According to ωB97X-D3(BJ), gaseous Mo(acac)2⁺ (quartet, cation of: bis(acetylacetonato)molybdenum) has a Hirshfeld charge on the Mo atom of 0.81 e, a Hirshfeld charge on each acetylacetonato ligand of 0.10 e, a Hirshfeld spin population on the Mo atom of 2.58 and a Hirshfeld spin population on each acetylacetonato ligand of 0.21.
According to ωB97X-D3(BJ), gaseous Mo(CO)(PH3)⁺ (sextet, cation of: carbonyl(phosphine)molybdenum) has a Hirshfeld charge on the Mo atom of 0.48 e, a Hirshfeld charge on the carbonyl ligand of 0.17 e, a Hirshfeld charge on the phosphine ligand of 0.35 e, a Hirshfeld spin population on the Mo atom of 4.62, a Hirshfeld spin population on the carbonyl ligand of 0.24 and a Hirshfeld spin population on the phosphine ligand of 0.15.
According to ωB97X-D3(BJ), gaseous MoClBr4⁻ (triplet, anion of: tetrabromochloromolybdenum) has a Hirshfeld charge on the Mo atom of 0.43 e, a Hirshfeld charge on the Cl atom of -0.23 e, a least positive Hirshfeld charge on one Br atom of -0.38 e, a most positive Hirshfeld charge on one Br atom of -0.22 e, a Hirshfeld spin population on the Mo atom of 1.66 and a Hirshfeld spin population on the Cl atom of 0.05.
At the ωB97X-D3(BJ) level, gaseous MoOCl(OiPr) (name: chloro(isopropoxo)oxomolybdenum) shows a Hirshfeld charge on the Mo atom of 0.73 e, a Hirshfeld charge on the lone O on the central Mo of -0.35 e, a Hirshfeld charge on the Cl atom of -0.26 e, a Hirshfeld charge on the isopropoxo ligand of -0.12 e, a Hirshfeld spin population on the Mo atom of 1.81 and a Hirshfeld spin population on the lone O on the central Mo of -0.02.